Simulation summary

| crystal | symmetry | method | theoretical E$_g$ [eV] |
|---|---|---|---|
| In$_2$AlAs$_3$ | P3m1 | DFT-PBEsol | 0.2 |